First-principles data

At the DFT (PBE) level, MnFePd6 (space group P4/mmm) ((001) biaxial strain, ε = +1.5%) shows a net magnetic moment μ of 1.08 μ_B/atom.
According to DFT (LDA), YInN2 (space group P3m1) (remark: doubtful) has a mh* (harmonic average over directions) of 2.352 m0.
At the DFT (r2SCAN) level, WPb2 (space group P6_422) shows a mean density of states in a window of roughly ±0.2 eV centred on EF of 0.569 states/eV per atom.
According to DFT (LDA), an ultrathin sheet of SnS2 (+3% equibiaxial in-plane strain) has a softest optical mode frequency at q = 0 (negative if unstable) of 195.7 cm-1.
At the MACE-MPA-0+D3(BJ) (machine-learned potential) level, In3GaP4 (space group P-4m2) ((001) biaxial strain, ε = -1.6%) shows a ΔE vs. the undeformed cell of 3.784 meV atom⁻¹ and an average in-plane normal stress (+ tensile, − compressive) of -1.593 GPa.
At the DFT (r2SCAN) level, CrTi5ZrN7 (space group I4mm) (+1.2% shear deformation between [001] and [100]) shows a mean density of states in a window of roughly ±0.4 eV centred on EF of 0.395 states/eV per atom, a spin polarization near the Fermi level of 1.29 % and a maximum site-projected spin moment of 2.259 μ_B.
At the HSE06@PBE level, PbHfSi3O9 (space group P-6c2) shows a computed minimum direct band gap of 5.229 eV.
According to PBE+U, σ-Ni2P2O7 (remark: not the ground state) has a maximum site-projected spin moment of 1.750 μ_B.
At the DFT (PBEsol) level, HfSnSi2O8 (space group I-4m2) (-1.5% strain along [001], no Poisson relaxation) shows a mean nearest-neighbour (NN) spacing of 1.713 Å, a shortest Sn–neighbor distance in the first coordination shell of 2.102 Å and a largest Sn–ligand distance in the first coordination shell of 2.242 Å.
At the rigid-ion Morse (force field) level, TiGeO4 (space group P21/c) (-4.5% uniaxial strain along [100]) shows a ΔE vs. the undeformed cell of 23.02 meV atom⁻¹ and an applied uniaxial stress (σ > 0 for tension) of -16.72 GPa.
According to DFT (PBEsol), MoZr2N3 (space group P-3m1) has a mean density of states in a window of roughly ±0.2 eV centred on EF of 0.503 states/eV per atom.
According to MACE-MPA-0 (machine-learned potential), Sr2TiIrO6 (space group P4/mmm) has an atomic volume of 12.5 Å³ per atom.